DFT results

| Crystal | Symmetry | Case | Functional | Result |
|---|---|---|---|---|
| ordered In₀.₅Ga₀.₅N | P4̄m2, no. 115 | +1.5% uniaxial strain along [001] | PBEsol | average transverse strain -0.560 % |
| NiCoB₂ | Pmn2₁, no. 31 | - | PBEsol | ρ 7.506 g/cm3; mean nearest-neighbour distance 1.943 Å; unit-cell edge length a 2.971 Å; b lattice parameter 5.346 Å; length of lattice vector c 3.879 Å; mean distance d_avg of the 7 nearest atoms from the Ni site 2.139 Å |